First-principles data

Crystal; Space group; Method; Remark; Softest optical mode frequency at q = 0 (negative if unstable) [cm⁻¹]
V3Ni2; I4/mmm; DFT (PBEsol); -; 114.2
Sr2MgZn; Fm-3m; SevenNet-0 (machine-learned potential); -; 45.63
Ag3SF2; Immm; PET-MAD-S 1.6 (machine-learned potential); -; 28.54
SrVCoP2; I-4m2; DFT (PBEsol); -; 115.3
Fe2Al; P-3m1; MACE-MPA-0 (machine-learned potential); -; 174.7
Ir2ZnGa; P4/mmm; DFT (PBEsol); -; 97.02
Zr2NbBi; P4/mmm; MACE-MPA-0 (machine-learned potential); -; 91.97
MnFe2Ni; R-3m; PET-OMat-S (machine-learned potential); -; 105.7
PtAgBi6; R-3; DFT (r2SCAN); -; 31.36
ordered Hf0.25Zr0.75N; P4/mmm; PET-OMAD-S (machine-learned potential); -; 114.6
ordered InP0.2As0.8; Imm2; DFT (PBEsol); -; 44.23
Na2IrO4; C2/m; MACE-MPA-0 (machine-learned potential); -; 92.78
AgIn4; I4/m; DFT (PBEsol); -; 18.02
Sc2CrC2; C2/m; MACE-MPA-0 (machine-learned potential); -; 116.3
Ti2Pd2In; P4/mbm; DFT (PBEsol); -; 70.78
RuNi5; Pmmn; PET-OMat-S (machine-learned potential); -; 92.20
Hf4Sb2AsP; P-3m1; PET-OMAD-S (machine-learned potential); -; 73.86
MnAlSi; I4mm; DFT (r2SCAN); -; 313.9
Cr4Fe5; I4/mmm; MEAM (force field); -; 94.83
PbNbF6; Fm-3m; PET-MAD-S 1.6 (machine-learned potential); -; -52.43
Ta2Pt4Ni3; C2/m; PET-OMat-S (machine-learned potential); -; 70.77
Sc2Ag3; I4/mmm; PET-OMat-S (machine-learned potential); -; 85.58
FeAlO4; I41md; DFT (PBEsol); not the ground state; 133.1
Mg4CuGa; C2/c; SevenNet-0 (machine-learned potential); -; 49.70